Computed values

PBEsol+D3(BJ) gives AuNa₃O (Pm3̄m, no. 221) a formation energy of -0.8 eV/atom.

PET-OMAD-S (machine-learned potential) gives Lu₂S₂Te (Immm, no. 71) a formation energy of -1.6 eV/atom.

r2SCAN+D3(BJ) gives Mg2Y2Cu2As3P (Cm) a formation energy of -1.0 eV/atom.

MACE-MPA-0 (machine-learned potential) predicts that AgBr₃ClRb₂ (Amm2, no. 38) has a formation energy of -1.3 eV/atom.

HSE06 gives CuSTeY (R3̄m, no. 166) a formation energy of -1.4 eV/atom.

PBEsol gives TlBiS2 (R3m) a formation energy of -0.4 eV/atom.

r2SCAN predicts that Cu₆Ge₂S (P6̄2m, no. 189) has a formation energy of 0.1 eV/atom.

RPA@r2SCAN gives CaHInSn (P3m1, no. 156) a formation energy of -0.3 eV/atom.

vdW-DF3-opt2 gives Bi₂MgSn₂ (Cmc2₁, no. 36) a formation energy of 0.0 eV/atom.

HSE06 predicts that CdHg₂MgS₄ (Pm, no. 6) has a formation energy of -0.7 eV/atom.

PBEsol predicts that F₄PTl (C2, no. 5) has a formation energy of -2.1 eV/atom.

WC gives BaHfSb2O8 (C2/m) (remark: doubtful: it includes the strain energy of another functional's geometry) a formation energy of -2.1 eV/atom.

PBEsol predicts that Al₂Au₂SSe₃ (C2, no. 5) has a formation energy of -0.5 eV/atom.

r2SCAN gives C₂N₄TaZr₅ (P6̄m2, no. 187) a formation energy of -1.4 eV/atom.

HSE06 predicts that B₄HfY (Immm, no. 71) (remark: doubtful: it includes the strain energy of another functional's geometry) has a formation energy of -0.8 eV/atom.

LDA gives B₂C₂Sr (P4/mbm, no. 127) (remark: doubtful: it includes the strain energy of another functional's geometry) a formation energy of -0.3 eV/atom.